Computed values

CCSD(T)//ωB97X-D3(BJ) run on gas-phase dissociative electron attachment e⁻ + Nb(NtBu)H3 → Nb(NtBu)H2 + H⁻ (remark: not checked against measurements; some of this molecule's thresholds have a large triples correction) finished: thermochemical threshold E_th(0 K) = 2.36 eV
r2SCAN molecular dynamics run on β-Si3N4(0001) with 6.0 Cl and 6.0 NH per nm², recoil ejection of Cl from the surface, outermost Cl atom with 1 Cl-Si bond to the surface, recoil along the outward surface normal, 1.50 nm² cell, 0 K (remark: not checked against measurements; the fragment may still share charge with the slab where its flight was stopped) finished: threshold energy for recoil ejection = 5.58 eV, threshold recoil energy divided by the unrelaxed removal energy = 1.15
r²SCAN run on amorphous In-Ga-Zn oxide (In:Ga:Zn = 2:1:3), In atom (bonded to 6 O at 2.12 to 2.28 Å), defect-free, quenched sample 1 (remark: such values missed their lab check, which had only other elements; a learned potential made the glass) finished: ¹¹⁵In NQCC (C_Q) = -192 MHz, EFG tensor asymmetry = 0.12
r2SCAN + Boltzmann transport with a constant relaxation time run on tetragonal BaP₄Pd₂ (I4/mmm, no. 139), structure optimized with r2SCAN (remark: this method missed its lab check on Hall coefficients for a constant mean free path) finished: weak-field ordinary Hall coefficient at 295 K with the magnetic field along the a axis = 2.74 ×10⁻¹⁰ m³/C, low-field ordinary Hall coefficient R_H at 295 K for B ∥ c = 13.3 ×10⁻¹⁰ m³/C, direction-averaged ordinary low-field Hall coefficient R_H at 295 K (negative for electrons) = 6.25 ×10⁻¹⁰ m³/C
CCSD(T)//ωB97X-D3(BJ) run on gas-phase dissociative ionization e⁻ + GaMe2(NHMe) → GaMe(NHMe) + CH3⁺ + 2 e⁻ (remark: not checked against measurements) finished: thermochemical threshold E_th(0 K) = 13.11 eV
r2SCAN+rVV10//rev-vdW-DF2 run on the reaction AlH* → Al* + H* on Ru(0001) (remark: this method puts whole depositions too far uphill) finished: reaction energy with each species adsorbed separately = -0.20 eV
LAK run on TiCr2 (Fd-3m) (remark: not checked against measurements) finished: product of bulk resistivity and electron mean free path, ρ₀λ, for constant mean free path = 14.0 ×10⁻¹⁶ Ω m²
r2SCAN+rVV10//rev-vdW-DF2 run on solid B3N3H6 (SMILES B1NBNBN1), molecular crystal, space group P43212, 4 formula units per primitive cell (remark: the same calculation in rev-vdW-DF2 missed its lab check on differences between like compounds; melting and decomposition are ignored) finished: log10 of the vapor pressure in Pa at -100 °C = -2.8, log10 of the vapor pressure in Pa at -50 °C = 0.8, log10 of the vapor pressure in Pa at 0 °C = 3.1, log10 of the vapor pressure in Pa at 25 °C = 4.0, solid–vapour equilibrium temperature at 1 Torr = 249 K
r²SCAN run on amorphous InGaZnO4 of low density (5.24 g/cm³), O atom (bonded to 2 Ga and 1 Zn; 3.86 Å from the defect) at an O vacancy holding one H (charge +1; as H on metal; the missing O was bonded to 1 In, 1 Ga and 1 Zn; nearest metals Zn at 1.9 Å, In at 2.2 Å, Zn at 2.7 Å, Ga at 2.9 Å and In at 3.2 Å) (remark: not checked against measurements; a learned potential made the glass; without the cell's charged background, about 0.2 eV higher per unit of positive charge; with the core hole its sign may differ) finished: initial-state O 1s core-level binding energy shift relative to the O average in the defect-free film = 0.42 eV, initial-state O 1s core-level shift (CLS) from the same atom's binding energy in the pristine structure = 0.00 eV
PBE0-D3(BJ) run on gas-phase reaction Al(EtCp)(CH3)2 → Al(CH3)3 + cyclo[C(CH2)CHCHCHCH] (remark: the same calculation in ωB97M-V missed its lab check on main-group barriers; a bond opens before this saddle, over an unknown barrier) finished: enthalpy barrier at 298 K for one step = 189.4 kJ/mol, ΔS‡ at 298 K and 1 bar for one step = -14 J/(mol K)
r²SCAN run on N on O's site in amorphous In-Zn oxide (In:Zn = 1:5), at an O site originally bonded to Zn at 1.96 Å, Zn at 1.99 Å, Zn at 2.01 Å, Zn at 2.09 Å (remark: a learned potential made the glass; not checked against measurements, and a related check on crystals missed; one site in one model) finished: ΔE for filling V_O with ½N₂ (q = 0 → -1, E_F = E_CBM, negative if favorable) = 0.58 eV, ΔE for filling V_O with ½N₂ (q = +2 → -1, E_F = E_CBM, negative if favorable) = 1.50 eV
r2SCAN+rVV10 run on amorphous SiO₂ film surface with an areal OH density of 4.1/nm², reaction O-H* + Mo(PhEt)2 → O-Mo(PhEt)(PhEt·H)* (Mo(PhEt)2 = bis(ethylbenzene)molybdenum) at a full inhibitor layer of acetic acid (bound by AcOH + OH* → C2H3O2* + H2O; 3.4 per nm²), lateral cell area: 1.45 nm² (remark: a spectator ligand has slipped on or left its metal; one patch of a glass that a learned potential made; the slab has a lower form) finished: transition-state Bader charge of the reacting O atom = -1.48 e, transition-state Bader charge of the reacting H atom = 0.09 e, transition-state Bader charge of the reacting Mo atom = 1.32 e, transition-state Bader charge of the reacting C atom = -0.11 e
PBEsol + Landauer transport run on S substituting for Al at the Σ11 (113)[1-10] symmetric tilt grain boundary in L12 Al3Sc, 1.81 solutes per nm² of boundary (remark: the same calculation in r2SCAN missed its lab check on pure metals' clean boundaries; may not be converged) finished: added area-specific resistance vs. the undoped boundary = 0.020 fΩ m², area-specific resistance = 1.74 fΩ m², mean electron reflectance = 50.0 %, ballistic Landauer conductance per unit area = 0.2876 ×10¹⁵ S/m²
HSE06-D3(BJ)//r2SCAN+rVV10 run on β-PbF2(111), reaction Pb* + F* + Hacac(g) → Pb(acac)* + HF(g) at a top Pb atom (originally bonded to 7 F), 1.35 nm² cell (remark: not checked against measurements) finished: energy change on ligand uptake = 0.09 eV
r2SCAN+rVV10 run on one Mo adatom on Mo(110) with substitutional Ga at x = 0.25 in the first atomic layer (remark: not checked against measurements; the added element's arrangement is assumed) finished: E_d (hopping, easiest direction) = 1.252 eV, barrier for replacement of a surface-layer atom by the adatom (exchange process) = 1.139 eV
LC-ωPBE-D3(BJ)/SMD//B3LYP-D4 run on wet-etch step in which HF in water breaks the Ge-O bond of the SiGe cluster model GeH₂(SiH₃)-OH, extra explicit waters: 3, etchant: 1 M, mechanism: associative (remark: this method missed its lab check; the change with temperature is unreliable) finished: log10 of the pseudo-first-order Eyring rate constant per bond in s⁻¹ at 80 °C and 1 mol/L etchant = 2.2